First-principles data

DFT-PBEsol predicts that tetragonal VRh₂Sn (space group I4/mmm, no. 139) has a total magnetic moment per atom of 0.29 μB/atom. DFT-r2SCAN gives monoclinic Li₄Co₃OF₈ (space group Cm, no. 8) (+2% (100) biaxial strain) a total magnetic moment per atom of 0.56 μB/atom. DFT-PBE predicts that monoclinic Mn₃NiCu₂Al₆ (space group P2/m, no. 10) (external pressure of 4.5 GPa) has a total magnetic moment per atom of 0.50 μB/atom. DFT-PBEsol predicts that orthorhombic Fe₉PtSn₂ (space group Cmmm, no. 65) (+1.2% strain applied along the [100] axis) has a total magnetic moment per atom of 1.77 μB/atom. DFT-PBE predicts that NbWV2O8 (space group P2/m) (+1.5% uniaxial strain along [100], other dimensions held) has a total magnetic moment per atom of 0.34 μB/atom. PBEsol+U gives tetragonal YTiSi (space group P4/nmm, no. 129) a total magnetic moment per atom of 0.00 μB/atom. DFT-HSE06 gives cubic BaSrFeBiO₆ (space group F4̄3m, no. 216) (external pressure of 8 GPa) (remark: not the ground state) a total magnetic moment per atom of 0.32 μB/atom. DFT (LDA) gives CuAlCr4S8 (space group F-43m) (+1.5% biaxial strain in the (001) plane) a total magnetic moment per atom of 0.85 μB/atom. DFT-PBE predicts that tetragonal CoAgCu₆ (space group P4/mmm, no. 123) (-2% (001) biaxial strain) has a total magnetic moment per atom of 0.15 μB/atom. DFT (LDA) gives monoclinic MoV₃O₈ (space group C2/m, no. 12) a total magnetic moment per atom of 0.32 μB/atom. DFT-PBE gives a 2D form of CrTe₂ (uniaxially strained in-plane by +2%, normal to a shortest lattice vector) a total magnetic moment per atom of 0.80 μB/atom. r2SCAN+rVV10 predicts that rhombohedral CdCuSn₂O₆ (space group R3, no. 146) has a total magnetic moment per atom of 0.10 μB/atom. WC predicts that CrVBi2 (space group P-3m1) has a total magnetic moment per atom of 1.23 μB/atom. PBE+U gives tetragonal HgCrO₃ (space group P4/mbm, no. 127) a total magnetic moment per atom of 0.40 μB/atom. DFT-PBEsol gives cubic Fe₂GeN₄ (space group Fd3̄m, no. 227) a total magnetic moment per atom of 0.57 μB/atom. DFT (LDA) predicts that tetragonal K₂MnCoF₆ (space group P4/mmm, no. 123) (+2.4% strain applied along the [100] axis) (remark: not the ground state) has a total magnetic moment per atom of 0.77 μB/atom.